We ran DFT-r2SCAN on CuNaKAs (No. 59) and found that its energy of formation is -0.42 eV/atom.